Simulation summary

tetragonal BaO2 (space group I4/mmm) by PBE0 -> computed direct band gap 4.48 eV, theoretical density 5.67 g/cm^3, formation energy ΔEcp relative to the most competing phases -207 meV per atom; vs experimental value: density = 5.43 g/cm³ (tetragonal)
Al2 Mg2 S5 (space group P-3m1) by r2SCAN meta-GGA -> shear modulus 21 GPa, Young's modulus (Y) 52 GPa
In1 Na1 S2 (space group R-3m) by r²SCAN+rVV10, without spin-orbit coupling, over all directions -> electron band mass 0.43 m_e
La4O4S3 (space group Amm2), (102) surface by r²SCAN+rVV10 (remark: may be polar) -> surface energy σ 1.03 J m⁻²
Ta3NbB (space group Cmcm) by r²SCAN+rVV10 -> V/N 15.3 Å^3/atom
In1 O6 Y3 (space group Pnnm) by r2SCAN meta-GGA -> V/N 12.6 Å^3/atom
Sn1 Ti3 (space group Pm-3m) by r²SCAN+rVV10, for the best-conducting or the mean polarisation (remark: above a zero of ε1 at 0.57 eV that is too damped to count) -> lowest plasmon excitation energy (polarization-averaged or polarized along the best-conducting direction) 16.82 eV
Al3 Hf2 Ni1 (space group R-3m) by r2SCAN meta-GGA -> incompressibility 140 GPa